Simulation summary

- LaAg35 [P-6m2], dilute La solute: DFT (LDA) dopant solution energy 0.02 eV, dopant solution enthalpy ΔH$_{sol}$ at the solid solubility limit 1.20 eV, dopant relaxation volume 16.6 Å3
- AcZr$_{35}$ [#187], dilute Ac impurity: DFT (r2SCAN) dopant solution energy 1.30 eV, dopant solution enthalpy ΔH$_{sol}$ at the solid solubility limit 1.30 eV, dopant relaxation volume 12.8 Å3, vacancy–solute binding energy E$_{b}$ 0.65 eV
- Ta$_{11}$TcGe$_{24}$ [#21], dilute Tc impurity: DFT (PBEsol) dopant solution energy -0.25 eV, dopant solution enthalpy ΔH$_{sol}$ at the solid solubility limit 0.62 eV, dopant relaxation volume -3.9 Å3, vacancy–solute binding energy E$_{b}$ 0.28 eV